crystal, symmetry, case, theory, remark, result
baddeleyite-type hafnium oxide, -, "B in an interstitial position, charge +2, spin 1/2, about C1 symmetry, nucleus: Hf with 7 O at 2.01 to 2.32 Å, 4.5 Å from the atom with the most spin", PBEsol on HSE06 geometries, this charge is never the stable one, N↑ − N↓ in the atom's Voronoi cell 0.012 electrons
silicon, -, "lattice vacancy complexed with a lattice vacancy, charge -1, spin 1/2, about Cs symmetry, nucleus: Si with 4 Si at 2.36 Å, 9.69 Å from the atom with the most spin", DD-PBE0 on HSE06 geometries, the ground state is unsure; may not be the lowest state of this charge; may be spin-contaminated; not the lowest state that a search found, N↑ − N↓ in the atom's Voronoi cell -0.025 electrons
alpha-quartz silica, -, "Os-on-Si substitution, charge +1, spin 1/2, about C2 symmetry, nucleus: Si with 4 O at 1.60 to 1.62 Å, 5.56 Å from the atom with the most spin, mean of 2 alike", DD-PBE0 on HSE06 geometries, -, N↑ − N↓ in the atom's Voronoi cell 0.000 electrons
3C-silicon carbide, F-43m, "F-on-C substitution, 3C polytype, charge +2, spin 1/2, about C3v symmetry, nucleus: C with 4 Si at 1.88 to 1.89 Å, 3.57 Å from the atom with the most spin, mean of 3 alike", r2SCAN on HSE06 geometries, probably depends on the cell's size, N↑ − N↓ in the atom's Voronoi cell 0.002 electrons
β-silicon nitride, -, "O-on-N substitution complexed with a C-on-Si substitution, charge -2, spin 1/2, on the N site with 3 Si at a mean 1.74 Å, about C1 symmetry, nucleus: Si with 4 N at 1.72 to 1.74 Å, 2.51 Å from the atom with the most spin", r2SCAN on HSE06 geometries, -, N↑ − N↓ in the atom's Voronoi cell 0.007 electrons
m-zirconia, -, "F-on-O substitution, charge 0, spin 1/2, on the O site with 3 Zr at a mean 2.09 Å, about C1 symmetry, nucleus: Zr with 7 O at 2.06 to 2.25 Å, 3.41 Å from the atom with the most spin", PBEsol on HSE06 geometries, -, N↑ − N↓ in the atom's Voronoi cell 0.041 electrons
HZO, Pc, "interstitial O, polar orthorhombic phase, Hf and Zr in alternate (001) planes, charge -1, spin 1/2, about C1 symmetry, nucleus: Hf with 7 O at 2.06 to 2.22 Å, 2.07 Å from the atom with the most spin", DD-PBE0 on HSE06 geometries, this charge is never the stable one, N↑ − N↓ in the atom's Voronoi cell -0.008 electrons
indium phosphide, -, "In vacancy, charge 0, spin 1/2, about Cs symmetry, nucleus: P with 4 In at 2.55 to 2.59 Å, 2.59 Å from the atom with the most spin", DD-PBE0 on HSE06 geometries, "a lower, rearranged state exists; the state is in doubt", N↑ − N↓ in the atom's Voronoi cell 0.062 electrons
rutile titanium dioxide, -, "Cu-on-Ti substitution, charge -2, spin 1/2, about C2h symmetry, nucleus: Ti with 6 O at 1.85 to 2.12 Å, 3.44 Å from the atom with the most spin, mean of 2 alike", r2SCAN on HSE06 geometries, -, N↑ − N↓ in the atom's Voronoi cell 0.011 electrons
zirconium silicate, I4_1/amd, "N-on-O substitution, charge 0, spin 1/2, about Cs symmetry, nucleus: Si with 3 O at 1.62 Å and 1 N at 1.71 Å, 1.71 Å from the atom with the most spin", DD-PBE0 on HSE06 geometries, -, N↑ − N↓ in the atom's Voronoi cell 0.014 electrons
magnesium oxide, -, "P-on-O substitution, charge +1, spin 1, about D3d symmetry, nucleus: P with 6 Mg at 2.35 Å, part of the defect and with the most spin", HSE06, -, N↑ − N↓ in the atom's Voronoi cell 1.168 electrons; local s-channel spin population (PAW-sphere projection) 0.013 electrons; local p-channel spin population (PAW-sphere projection) 0.783 electrons; d-orbital spin population in the atom's PAW sphere 0.002 electrons
wurtzite GaN, P63mc, "Fe on Ga's site, charge 0, spin 5/2, about C3v symmetry, nucleus: Fe with 4 N at 1.96 to 1.97 Å, part of the defect and with the most spin", HSE06, -, N↑ − N↓ in the atom's Voronoi cell 4.136 electrons; local s-channel spin population (PAW-sphere projection) 0.017 electrons; local p-channel spin population (PAW-sphere projection) 0.091 electrons; d-orbital spin population in the atom's PAW sphere 3.935 electrons
Si2N2O, Cmc21, "Fe on Si's site, charge -2, spin 2, about C1 symmetry, nucleus: Si with 1 O at 1.64 Å and 3 N at 1.64 to 1.75 Å, 3.04 Å from the atom with the most spin", r2SCAN on HSE06 geometries, -, N↑ − N↓ in the atom's Voronoi cell 0.006 electrons
aluminum nitride, -, "Al-on-N antisite defect, charge +1, spin 3/2, about C3v symmetry, nucleus: Al with 4 N at 1.87 to 1.90 Å, 4.91 Å from the atom with the most spin, mean of 6 alike", r2SCAN on HSE06 geometries, -, N↑ − N↓ in the atom's Voronoi cell 0.007 electrons
InGaZnO4, P2/m, "N on O's site next to Sn on Ga's site, Ga and Zn ordered in rows, charge +1, spin 1/2, on the O site with 2 Ga and 2 Zn at a mean 2.03 Å, about C1 symmetry, nucleus: Sn with 4 O at 1.96 to 2.14 Å and 1 N at 2.03 Å, part of the defect, 2.03 Å from the atom with the most spin", DD-PBE0 on HSE06 geometries, -, N↑ − N↓ in the atom's Voronoi cell -0.007 electrons
zinc-blende SiGe, F-43m, "interstitial B, an ordered alloy, charge 0, spin 1/2, about Cs symmetry, nucleus: Si with 1 B at 1.95 Å and 3 Ge at 2.38 to 2.45 Å, 3.31 Å from the atom with the most spin", PBEsol on HSE06 geometries, this charge is never the stable one, N↑ − N↓ in the atom's Voronoi cell 0.021 electrons
gallium arsenide, -, "H in an interstitial position complexed with the As vacancy, charge -1, spin 1/2, about C1 symmetry, nucleus: Ga with 3 As at 2.49 to 2.67 Å, 1 Ga at 2.73 Å and 1 H at 2.77 Å, 3.62 Å from the atom with the most spin", HSE06, this charge is never the stable one, N↑ − N↓ in the atom's Voronoi cell 0.041 electrons; local s-channel spin population (PAW-sphere projection) 0.018 electrons; local p-channel spin population (PAW-sphere projection) 0.009 electrons; d-orbital spin population in the atom's PAW sphere 0.005 electrons